Computed values

| Formula | Symmetry | Case | Functional | Optical absorption coefficient at 589 nm (HSE06 bands) [per μm] | HSE06 high-frequency dielectric constant in the independent-particle approximation | Abbe value based on the HSE06 electronic structure |
|---|---|---|---|---|---|---|
| Ba2ZrTiO6 | Fm-3m | wavelength: 589 | HSE06 with independent particles | 0 | 4.43 | 27.2 |